We ran r2SCAN meta-GGA on FeCo<sub>3</sub>Ni<sub>3</sub> [P6<sub>3</sub>/m, hexagonal] and found that its net magnetization is 1.45 Bohr magnetons per atom.
We ran r2SCAN meta-GGA on Mn<sub>2</sub>RhTi<sub>2</sub>S<sub>8</sub>(20-1) [C2/m, monoclinic] and found that its work function Φ is 5.22 eV.
We ran r2SCAN meta-GGA on PbSc<sub>2</sub>O<sub>2</sub> [I4/mmm, tetragonal] and found that its calculated density is 6.26 g/cm³, its ΔE vs. competing phases is 33 meV atom⁻¹, its cohesive energy of the solid is 5.99 eV/atom and its density of states at the Fermi level is 0.18 per eV per atom.
When Sb<sub>2</sub>SiTe<sub>4</sub> [R-3m, rhombohedral] is calculated with HSE06 hybrid DFT, the calculated minimum vertical gap between the valence and conduction bands is 0.68 eV and the calculated SOC-corrected band gap is 0.32 eV.
When MnFeAl<sub>4</sub> [Cmmm, orthorhombic] is calculated with r2SCAN meta-GGA, the calculated energy gap is 0.00 eV.
When CsYHgTe<sub>3</sub> [Cmcm, orthorhombic] (temperature: 300, doping: 20) is calculated with r2SCAN's bands with HSE06's correction to the gap (with spin-orbit coupling), the calculated signed energy gap E<sub>g</sub> including SOC (negative for overlapping bands) is 1.53 eV.
We ran r2SCAN+rVV10 on LiScS<sub>2</sub>(10-14) [R-3m, rhombohedral] (against: Si) and found that its semilocal IP is 5.68 eV and its E<sub>vac</sub> − E<sub>CBM</sub> (semilocal DFT) is 3.86 eV.
We ran r2SCAN meta-GGA on Mn3FeGa2 [Cm] and found that its mean atomic volume is 13.7 A^3/atom.
We ran r2SCAN meta-GGA on AlSiCN [Pmn2<sub>1</sub>, orthorhombic] and found that its calculated density is 3.24 g/cm³, its ΔE vs. competing phases is 54 meV atom⁻¹ and its cohesive energy of the solid is 6.08 eV/atom.
When CaSiTeO<sub>6</sub> [P312, trigonal] is calculated with r2SCAN+U ΔSCF, scaled to measurement, the estimated energy of the first Ce³⁺ 4f–5d absorption band is 3.67 eV.
We ran the RPA on parting layers (on PBEsol's orbitals, with r2SCAN+rVV10's spacing and relaxation) on MgHfBr6 [P-31c] and found that its ACFDT-RPA exfoliation energy E<sub>exf</sub> is 9.9 meV/Å^2.
We ran PBE0 on BeTi<sub>8</sub>Sn<sub>7</sub>F<sub>48</sub> [Fm-3m, cubic] and found that its calculated density is 3.01 g/cm³ and its ΔE vs. competing phases is 65 meV atom⁻¹.
We ran QSGW on CuAu-ordered Ga<sub>0.5</sub>Al<sub>0.5</sub>As and found that its calculated energy gap is 2.34 eV.
When TaOsB(001) [Pmma, orthorhombic] is calculated with r2SCAN+rVV10, the surface energy σ is 3.68 J m-2.
We ran the study of a defect (r2SCAN, along one configuration coordinate) on a Fe-on-Al substitution (Fe<sub>Al</sub>) in α-Al<sub>2</sub>O<sub>3</sub> [R-3c, rhombohedral] and found that its full width at half maximum of the defect emission at 300 K is 0.76 eV and its Huang-Rhys factor of the defect is 12.3.
When CaLaCo<sub>4</sub>As<sub>4</sub> [P4/mmm, tetragonal] is calculated with r2SCAN meta-GGA, the shear modulus is 53 GPa and the Young modulus is 134 GPa.
We ran r2SCAN meta-GGA on Zr<sub>2</sub>BeSi [Amm2, orthorhombic] and found that its mean atomic volume is 17.1 A^3/atom.
When Nb<sub>5</sub>ZnSb<sub>2</sub>(110) [I4/mcm, tetragonal] is calculated with r2SCAN meta-GGA, the work function Φ is 4.30 eV.
We ran HSE06 hybrid DFT on MgZrO<sub>3</sub> [R3c, rhombohedral] and found that its calculated minimum vertical gap between the valence and conduction bands is 6.53 eV, its calculated density is 4.75 g/cm³ and its ΔE vs. competing phases is 42 meV atom⁻¹.
When a Sb-on-Si substitution (Sb<sub>Si</sub>) in ordered Ge<sub>0.5</sub>Si<sub>0.5</sub>S<sub>2</sub> [I-4, tetragonal] is calculated with r2SCAN, against HSE06's band edges, the donor transition level below the conduction band minimum is 1.67 eV, the defect acceptor level above the valence band edge is 2.15 eV and the depth ΔE of the deepest defect level from the closer of E<sub>c</sub> and E<sub>v</sub> is 1.67 eV.
We ran r2SCAN, against HSE06's band edges on Na at an interstitial site (Na<sub>i</sub>) in pyrochlore Ca<sub>2</sub>Ta<sub>2</sub>O<sub>7</sub> and found that its donor transition level below the conduction band minimum is 0.35 eV and its depth ΔE of the deepest defect level from the closer of E<sub>c</sub> and E<sub>v</sub> is 0.35 eV.
When Sr<sub>3</sub>CaCl<sub>4</sub>F<sub>4</sub> [P4mm, tetragonal] is calculated with HSE06 hybrid DFT, the E<sub>f</sub> is -3.38 eV/atom.
We ran HSE06 hybrid DFT on Ruddlesden–Popper Ba<sub>3</sub>Zr<sub>2</sub>O<sub>7</sub> and found that its calculated minimum vertical gap between the valence and conduction bands is 4.87 eV, its calculated density is 6.13 g/cm³ and its ΔE vs. competing phases is -1 meV atom⁻¹.
When the (001) surface of Mo12NiSi3 [Pmmm] is calculated with r2SCAN meta-GGA, the adsorption energy of intact NH<sub>3</sub> (r²SCAN) is -1.20 eV.